Calculated properties

crystal  case  method  remark  adsorption energy of the intact molecule, negative when bound [eV]
methylated amorphous SiO₂ with 2.8 × 10¹⁴ Si-CH₃/cm² and 1.4 × 10¹⁴ OH/cm² (SiOCH model)  RuO4 adsorbed on a full inhibitor layer of pivalic acid (bound by tBuCOOH + OH* → C5H9O2* + H2O; 0.7 per nm²), lateral cell area: 1.45 nm²  optB88-vdW//r²SCAN+rVV10  not checked against measurements; one patch of a glass that a learned potential made; the slab may have a lower form  -0.71